RuTa3 [P21/m] by r2SCAN → theoretical E$_{g}$ 0.00 eV
Ca2Rh [I4/mcm] by r2SCAN → density 3.948 g cm⁻³, mean nearest-neighbour (NN) spacing 2.999 Å, length of lattice vector a 7.007 Å, c-axis length 6.273 Å, minimum nearest-neighbour distance for Rh 2.999 Å
MnRb$_{3}$O$_{4}$ [#121] by HSE06 → theoretical E$_{g}$ 3.70 eV
Co$_{3}$V [#194] by HISS → density of states within about 0.4 eV of the Fermi energy 0.277 states/eV per atom
rhombohedral perovskite lanthanum aluminium oxide, biaxially strained by +2% in the (10-10) plane by PBEsol+D3(BJ) → theoretical E$_{g}$ 3.74 eV; vs experiment: unstrained LaAlO3 (perovskite, R-3c): band gap = 5.6 eV
PtRu$_{5}$CoNb$_{5}$ [#44] by PBEsol → formation energy from the elements -0.24 eV per atom
Au5Al [P4/mmm], +0.8% biaxial strain in the (001) plane by MS0 → density of states within about 0.2 eV of the Fermi energy 0.281 states/eV per atom, energy relative to the unstrained structure 0.811 meV per atom, average in-plane stress (σ$_{xx}$ + σ$_{yy}$)/2 (tensile > 0) 0.767 GPa
Cu$_{3}$SF$_{8}$ [#21] by PBEsol → formation energy from the elements -1.22 eV per atom
MnMg$_{4}$Se$_{4}$Te [#82] by r2SCAN → conduction-band effective mass 0.20 m_0
YCaSeS [#160] by LDA → density of states within about 0.2 eV of the Fermi energy 0.330 states/eV per atom, Fermi velocity averaged over the Fermi surface 6.538 10⁵ m/s
magnesium carbodiimide (MgCN$_{2}$) [#166], -3% axial strain in the [0001] direction by HSE06 (remark: doubtful) → conduction-band effective mass 0.57 m_0
GaIn$_{2}$P$_{3}$ [#115] by HSE06 → theoretical E$_{g}$ 1.59 eV
BaCaAl2Bi4 [Imma] by PET-OMAD-S (machine-learned potential) (remark: without LO-TO splitting) → ω$_{max}$(Γ) 269 1/cm
ditantalum pentoxide (Ta$_{2}$O$_{5}$) [#12] by r2SCAN (remark: doubtful: it relaxed to a cell whose proportions differ from the given one's by over 8%) → lowest photon energy hν with α ≥ 10 μm⁻¹ 4.261 eV, spectral reflectance at 589 nm 11.27 %, real refractive index (589 nm) 2.011, imaginary part of the refractive index at 589 nm 0.000, real refractive index (193 nm) 2.282, imaginary part of the refractive index at 193 nm 1.112; vs experiment: Ta2O5 (phase not stated): refractive index = 2.24 (single crystal, at 514.5 nm)
ordered NbRuGe$_{0.5}$Si$_{0.5}$ [#26] by PET-OMat-S (machine-learned potential) → formation energy from the elements -0.54 eV per atom
Y$_{2}$MgSe$_{4}$ [#82], constrained to the MgIn$_{2}$Se$_{4}$ lattice by PBEsol0 → theoretical smallest direct gap 3.940 eV
Ni$_{3}$MnSc$_{2}$ [#65] by LDA → net magnetic moment μ 0.63 Bohr magnetons per atom
A-type Y2O3 [P-3m1] by HSE06 → theoretical smallest direct gap 6.080 eV, arithmetic mean of the Voigt and Reuss shear moduli 49.74 GPa, VRH Young's modulus 134.5 GPa, stiffness matrix element C11 263.8 GPa, stiffness matrix element C12 149.1 GPa, stiffness matrix element C13 98.95 GPa; vs experiment: Y2O3 (Ia-3): band gap = 5.7 eV, shear modulus = 67 GPa, Young's modulus = 181.1 GPa (polycrystal, 293 K)
Co$_{4}$Rh$_{3}$Ni [#99], -0.75% axial strain in the [110] direction by MACE-MPA-0 (machine-learned potential) → V/N 12.3 Å³/atom
NaGeP [#186] by MS2 → theoretical smallest direct gap 1.706 eV
ScGe2BiSe5 [R3m] by optPBE-vdW → V/N 26.8 Å³/atom
CoCuO4 [Cmmm], on the lattice of IrCuO4 by LDA → density of states within about 0.2 eV of the Fermi energy 0.846 states/eV per atom, spin polarisation in the vicinity of the Fermi level -20.94 %, maximum spin magnetic moment on a single atom 0.959 μB
BiCu$_{2}$In$_{2}$Sb [#115] by LDA → compression modulus 79 GPa
SnZrTiSe$_{6}$ [#149] by HSE06 → theoretical smallest direct gap 0.784 eV